Computed values

[r2SCAN+rVV10] osmium tetrachloride (space group Cmmm, orthorhombic): electrons per atom (filled shells, Os 5d) = 6.1, band centre from the valence band top (filled shells, Os 5d) = -2.96 eV, electrons per atom (filled shells, Cl 3p) = 5.3, band centre from the valence band top (filled shells, Cl 3p) = -3.17 eV